Crystal  Case  Method  Remark  Change in adsorption energy relative to the clean surface (positive = weaker binding) [eV]
(CH₃)₃CNH₂ on MeCp-covered Rh(111) (MeCp coverage 1.9 nm⁻²)  A = 1.57 nm²  RPBE//rev-vdW-DF2  the same calculation in rev-vdW-DF2 missed its lab check on clean surfaces; the clean surface's cell may differ in width  0.47